At the r²SCAN level, LiAg(BF4)2 [P-3m1] shows an electron density of states mass of 0.87 m_e, an effective density of conduction states at 300 K of 2e+19 per cm³, a distance to the next conduction band of 3.98 eV, a hole mass of 50 m_e and a distance to the next valence band of 0.00 eV.
According to r²SCAN, BiTi2TaO8 [C2/m] has an electron density of states mass of 3.6 m_e, an effective density of conduction states at 300 K of 1.7e+20 per cm³, a distance to the next conduction band of 0.07 eV, a hole mass of 0.71 m_e, a hole density of states mass of 1.6 m_e and an effective density of valence states at 300 K of 5e+19 per cm³.
At the r²SCAN+U level, Co2GeO4 [Fd-3m] shows an electron density of states mass of 0.38 m_e, an effective density of conduction states at 300 K of 5.9e+18 per cm³, a distance to the next conduction band of its spin of 0.52 eV, a hole mass of 7.0 m_e, a hole density of states mass of 6.1 m_e and an effective density of valence states at 300 K of 3.8e+20 per cm³.
According to r²SCAN, SrZnAsH [P4/nmm] has an electron density of states mass of 0.29 m_e, an effective density of conduction states at 300 K of 3.9e+18 per cm³, a distance to the next conduction band of 0.93 eV, a hole mass of 0.81 m_e, a hole density of states mass of 3.7 m_e and an effective density of valence states at 300 K of 1.8e+20 per cm³.
According to r²SCAN, Tl2SnO3 [Pnma] has an electron density of states mass of 0.33 m_e, an effective density of conduction states at 300 K of 4.8e+18 per cm³, a distance to the next conduction band of 0.12 eV, a hole mass of 0.74 m_e, a hole density of states mass of 2.6 m_e and an effective density of valence states at 300 K of 1e+20 per cm³.
At the r²SCAN+U level, CrPO4 [Pnma] shows an electron density of states mass of 18 m_e, an effective density of conduction states at 300 K of 1.9e+21 per cm³, a distance to the next conduction band of its spin of 0.00 eV, a hole mass of 6.8 m_e, a hole density of states mass of 9.5 m_e and an effective density of valence states at 300 K of 7.3e+20 per cm³.
According to r²SCAN, Ce2AcUS8 [Pmmm] has an electron density of states mass of 10 m_e, an effective density of conduction states at 300 K of 8e+20 per cm³, a distance to the next conduction band of its spin of 0.00 eV, a hole mass of 1.7 m_e, a hole density of states mass of 1.4 m_e and an effective density of valence states at 300 K of 4.2e+19 per cm³.
According to r²SCAN, ZrIrZnAl [F-43m] has an electron density of states mass of 1.8 m_e, an effective density of conduction states at 300 K of 6.2e+19 per cm³, a distance to the next conduction band of 1.12 eV, a hole mass of 0.67 m_e, a hole density of states mass of 3.3 m_e and an effective density of valence states at 300 K of 1.5e+20 per cm³.
According to r²SCAN, KAsO3 [P-1] has an electron density of states mass of 0.63 m_e, an effective density of conduction states at 300 K of 1.2e+19 per cm³, a distance to the next conduction band of 0.96 eV, a hole mass of 17 m_e, a hole density of states mass of 16 m_e and an effective density of valence states at 300 K of 1.6e+21 per cm³.
According to r²SCAN+rVV10, RbTl2TaCl8 [P2/m] has an electron density of states mass of 2.8 m_e, an effective density of conduction states at 300 K of 1.2e+20 per cm³, a distance to the next conduction band of 0.08 eV, a hole mass of 1.6 m_e, a hole density of states mass of 3.0 m_e and an effective density of valence states at 300 K of 1.3e+20 per cm³.
According to r²SCAN+U, PbCo(SO4)2 [C2/m] has an electron density of states mass of 18 m_e, an effective density of conduction states at 300 K of 2e+21 per cm³, a distance to the next conduction band of its spin of 0.74 eV, a hole mass of 5.7 m_e, a hole density of states mass of 6.0 m_e and an effective density of valence states at 300 K of 3.6e+20 per cm³.
At the r²SCAN level, Sr2ZrSnO6 [Fm-3m] shows an electron density of states mass of 0.39 m_e, an effective density of conduction states at 300 K of 6.1e+18 per cm³, a distance to the next conduction band of 0.21 eV, a hole mass of 1.9 m_e, a hole density of states mass of 5.7 m_e and an effective density of valence states at 300 K of 3.4e+20 per cm³.
At the r²SCAN+rVV10 level, Rb2HoBiS4 [P2/m] shows an electron density of states mass of 0.58 m_e, an effective density of conduction states at 300 K of 1.1e+19 per cm³, a distance to the next conduction band of 0.44 eV, a hole mass of 0.80 m_e, a hole density of states mass of 1.4 m_e and an effective density of valence states at 300 K of 4.3e+19 per cm³.
At the r²SCAN+rVV10 level, C19H20O [Cmc21] shows an electron density of states mass of 17 m_e, an effective density of conduction states at 300 K of 1.7e+21 per cm³, a distance to the next conduction band of 0.00 eV, a hole density of states mass of 27 m_e, an effective density of valence states at 300 K of 3.5e+21 per cm³ and a distance to the next valence band of 0.00 eV.
According to r²SCAN+U, RbCr3O8 [C2/m] has an electron density of states mass of 5.5 m_e, an effective density of conduction states at 300 K of 3.2e+20 per cm³, a distance to the next conduction band of its spin of 0.05 eV, a hole mass of 13 m_e, a hole density of states mass of 11 m_e and an effective density of valence states at 300 K of 9.3e+20 per cm³.
At the r²SCAN+rVV10 level, Rb2PbCe2S6 [C2/m] shows an electron density of states mass of 22 m_e, an effective density of conduction states at 300 K of 2.6e+21 per cm³, a distance to the next conduction band of 0.00 eV, a hole mass of 4.4 m_e, a hole density of states mass of 7.2 m_e and an effective density of valence states at 300 K of 4.9e+20 per cm³.
According to r²SCAN+U, Fr3VOF5 [I4mm] has an electron density of states mass of 4.2 m_e, an effective density of conduction states at 300 K of 2.2e+20 per cm³, a distance to the next conduction band of its spin of 0.02 eV, a distance to the conduction bottom of the other spin of 0.74 eV, a hole density of states mass of 21 m_e and an effective density of valence states at 300 K of 2.5e+21 per cm³.
According to r²SCAN+U, MnCO3 [P2/c] has an electron density of states mass of 2.5 m_e, an effective density of conduction states at 300 K of 1e+20 per cm³, a distance to the next conduction band of its spin of 0.00 eV, a hole mass of 12 m_e, a hole density of states mass of 10 m_e and an effective density of valence states at 300 K of 8.5e+20 per cm³.
According to r²SCAN, BaNiC2 [Amm2] has an electron density of states mass of 3.8 m_e, an effective density of conduction states at 300 K of 1.9e+20 per cm³, a distance to the next conduction band of 1.37 eV, a hole mass of 1.7 m_e, a hole density of states mass of 3.4 m_e and an effective density of valence states at 300 K of 1.5e+20 per cm³.
At the r²SCAN+rVV10 level, KTlSr2Br6 [R3] shows an electron density of states mass of 0.94 m_e, an effective density of conduction states at 300 K of 2.3e+19 per cm³, a distance to the next conduction band of 0.94 eV, a hole mass of 5.8 m_e, a hole density of states mass of 5.9 m_e and an effective density of valence states at 300 K of 3.6e+20 per cm³.
According to r²SCAN, Na3Ca2NbS6 [C2/m] has an electron density of states mass of 2.1 m_e, an effective density of conduction states at 300 K of 7.7e+19 per cm³, a distance to the next conduction band of 0.14 eV, a hole mass of 1.1 m_e, a hole density of states mass of 1.8 m_e and an effective density of valence states at 300 K of 6.1e+19 per cm³.
According to r²SCAN, Ga2S3 [Imm2] has an electron density of states mass of 0.28 m_e, an effective density of conduction states at 300 K of 3.6e+18 per cm³, a distance to the next conduction band of 0.90 eV, a hole mass of 1.1 m_e, a hole density of states mass of 1.8 m_e and an effective density of valence states at 300 K of 6.2e+19 per cm³.
At the r²SCAN+rVV10 level, SrMg3Br8 [R-3m] shows an electron density of states mass of 0.33 m_e, an effective density of conduction states at 300 K of 4.7e+18 per cm³, a distance to the next conduction band of 0.62 eV, a hole mass of 1.5 m_e, a hole density of states mass of 2.2 m_e and an effective density of valence states at 300 K of 8.3e+19 per cm³.
According to r²SCAN+rVV10, Li2SrCaBr6 [R3] has an electron density of states mass of 0.36 m_e, an effective density of conduction states at 300 K of 5.4e+18 per cm³, a distance to the next conduction band of 0.76 eV, a hole mass of 2.8 m_e, a hole density of states mass of 3.3 m_e and an effective density of valence states at 300 K of 1.5e+20 per cm³.